With ωB97M-V/SMD//B3LYP-D4, we obtain for HF2⁻-induced splitting of In(OH)2(H2O)-AsH2 (InAs model cluster) at its In–As bond under aqueous conditions (microsolvated by 3 extra waters, 1 mol/L etchant, metal binds the entering ligand first) (remark: this method missed its lab check; the metal has fewer neighbors than in many solids, so may react far more easily than its film; the metal may hold too few waters; ωB97M-V's barriers on metals are below measured ones) a gas-phase electronic contribution to the activation free energy at 25 °C of 148.3 kJ mol⁻¹, a continuum solvation correction ΔΔG_solv to the free-energy barrier at 25 °C of -41.4 kJ mol⁻¹, a zero-point energy contribution to the Gibbs free energy of activation at 25 °C of -13.3 kJ mol⁻¹, a thermal enthalpy term in the activation free energy at 25 °C of -2.5 kJ mol⁻¹ and an entropic contribution (−TΔS‡) to the Gibbs free energy of activation at 25 °C of 6.9 kJ mol⁻¹.

With rev-vdW-DF2, we obtain for Si(nPr)(OMe)3 adsorbed on bare Mo(110) (molecularly adsorbed at 0.65 per nm²) (remark: at best metastable, as a reacted form is lower in r2SCAN+rVV10) a d_min(O_ads-Mo_surf) of 2.31 Å.

Calculations on the reaction GeHBr3(g) + e⁻ → GeBr3⁻(g) + H(g) with B2GP-PLYP-D3(BJ)//ωB97X-D3(BJ) (remark: not checked against measurements) yield a thermochemical threshold E_th(0 K) of -0.72 eV.

Calculations on gaseous SeOCl2⁺ (doublet, cation of: dichlorooxoselenium) with ωB97X-D3(BJ) yield a zero-point energy of 0.135 eV.

With r²SCAN, we obtain for a Zn atom (bonded to 4 O; 3.01 Å from the defect) at an O vacancy holding two H (charge 0; as two H on metals; the missing O was bonded to 1 In and 3 Zn; nearest metals Zn at 1.9 Å, In at 2.0 Å, Zn at 2.1 Å, Zn at 2.9 Å and Zn at 3.1 Å) in low-density a-InGaZnO4 model with ρ = 4.75 g·cm⁻³ (remark: not checked against measurements; a learned potential made the glass; with the core hole its sign may differ) a Zn 1s binding energy shift in the initial-state approximation, relative to the Zn mean in the pristine film of -0.07 eV and an initial-state contribution to the Zn 1s binding energy shift, referenced to the same atom with no defect present of -0.05 eV.

Calculations on the gas-phase dissociative electron attachment e⁻ + Rh(CO)(CNMe) → Rh(CO)⁻ + CNMe (CNMe: methyl isocyanide) with CCSD(T)//ωB97X-D3(BJ) (remark: not checked against measurements) yield a thermochemical threshold E_th(0 K) of 0.39 eV.

With ωB97M-V/SMD//B3LYP-D4 with no outer waters, we obtain for the aqueous conversion of [In(C2O4)3]³⁻ (distorted octahedral, singlet, ligand bound by 6 carboxyl O) to [In(C2O4)3(H2O)]³⁻ (capped trigonal prismatic, singlet, ligand bound by 6 carboxyl O) (balanced by liquid water; ligand, in any protonation state: oxalate) (remark: not checked against measurements) a standard free energy change ΔG° at 25 °C of 20.3 kJ mol⁻¹.

With RPBE on rescaled r2SCAN geometries, we obtain for an added oxygen atom in amorphous Ta50N32O18 (avg. over cells, w/o ZPE) (remark: not checked against measurements; the chain of hops may not join up in DFT; exchange with the host's own atoms wasn't searched, and may be easier; for H in metallic glasses such barriers are mostly above the measured ones; a learned potential made the glass) an activation energy for permeation per atom relative to triplet O2 gas of -1.36 eV and an activation energy for diffusion of 2.15 eV.

With r2SCAN+rVV10//rev-vdW-DF2, we obtain for Al(CH3)F2* → Al(CH3)F* + F* on the Al-terminated RuAl(100) surface (remark: the same calculation in rev-vdW-DF2 missed its lab check) an activation barrier relative to the adsorbed reactant of 1.28 eV and an apparent activation barrier, referenced to the gas-phase reactant of -1.45 eV.

Calculations on polar orthorhombic (Pca21) HfO2 with Co on 6.25% of the cation sites and compensating vacancies on 3.12% of the O sites (stress-free, one quasi-random Hf30Co2O62 cell, single domain, axis 1 the long one and 3 along the polarization as counted from fluorite) with r²SCAN (remark: not checked against measurements) yield a 33 component of the piezoelectric strain tensor d of -1.0 pm/V, a 31 component of the piezoelectric strain tensor d of -3.8 pm/V, a 32 component of the piezoelectric strain tensor d of -2.2 pm/V, a 15 component of the piezoelectric strain tensor d of -3.7 pm/V, a 24 component of the piezoelectric strain tensor d of 6.0 pm/V and an effective piezoelectric coefficient d33,f of a clamped film along c of -2.73 pm/V.

Calculations on an O atom (bonded to 3 In at 2.03 to 2.12 Å) in a-In–Ga–Zn–O with cation ratio In:Ga:Zn = 2:3:1 (melt-quench model no. 2, without defects) with r²SCAN (remark: such values missed their lab check; a learned potential made the glass) yield a nuclear quadrupole coupling constant C_Q of ¹⁷O of 4.99 MHz and a η (EFG) of 0.59.

With one-shot HSE06 on r2SCAN+rVV10 orbitals and geometries, we obtain for a free-standing (111) film of 5 cation layers cut from polar orthorhombic (Pca21) HfO2 (polar axis c, with 4 H2O taken up on each face per 45 Å² cell) (remark: the same calculation in r2SCAN+rVV10 missed its lab check; includes the effect of the field from its faces' net charge) an E_ads per H2O on the clean slab (negative if exothermic) of -1.012 eV.